Computed values

Calculations on NaCaTlSn [F$\bar{4}$3m, No. 216] with r2SCAN+D3(BJ)-ATM yield a cell volume per atom of 27.1 Å³ per atom.
With PET-OMat-S (machine-learned potential), we obtain for Ta2Nb3Ni [R-3m] a cell volume per atom of 17.5 Å³ per atom.
Calculations on Ta4Mo3 [R3m] with DFT (r2SCAN) yield a cell volume per atom of 16.8 Å³ per atom.
Calculations on AgSbSe [Pnma, No. 62] with PET-OMAD-S+D3(BJ) (machine-learned potential) yield a cell volume per atom of 27.2 Å³ per atom.